formula & symmetry & method & computed bandgap energy [eV] & observed \\
\hline
BaAlSiH & P-3m1 & DFT-HSE06 & 0.5 & - \\
Ir2S3 & Pbcn & DFT-HSE06 & 1.8 & - \\
Cr$_2$I$_3$Cl$_3$ & P1, triclinic & DFT-HSE06 & 2.1 & - \\
PbHgIn$_2$Se$_4$ & I422, tetragonal & HSEsol & 0.0 & - \\
K$_2$Sc$_2$GeS$_5$ & R3m, rhombohedral & DFT-HSE06 & 1.9 & - \\
TaI4Br & C2/c & DFT-HSE06 & 2.0 & - \\
Rb3CuC4 & R-3m & DD-r²SCANH with spin-orbit coupling & 5.6 & - \\
Cs$_{19}$K$_5$Sn$_{24}$ & F$\bar{4}$3m, cubic & DFT-r2SCAN & 0.9 & - \\
LaTaON2 & Ima2 & DFT-HSE06 & 2.2 & LaTaON2 (perovskite): optical gap = 2.0 eV (powder, from absorption onset wavelength, diffuse reflectance) \\
orthorhombic F$_{2}$I$_{2}$NaY & Pmma & HSE06+D3 & 3.6 & - \\
Rb$_2$Al$_2$Se$_3$S & Cm, monoclinic & DD-r²SCANH with spin-orbit coupling & 5.1 & - \\
KScO$_2$ & Pna2$_1$, orthorhombic & DFT-HSE06 & 5.2 & - \\
KAl(CO$_3$)$_2$ & C2/c, monoclinic & r²SCAN+rVV10 & 5.7 & - \\
CaH(BH4) & Pmn21 & DFT-r2SCAN & 4.2 & - \\
TlAuTe$_2$ & P4/mbm, tetragonal & DFT-HSE06 & 0.2 & - \\
Ca$_3$Lu$_4$Pt$_3$ & P6$_3$mc, hexagonal & DFT-PBE & 0.0 & - \\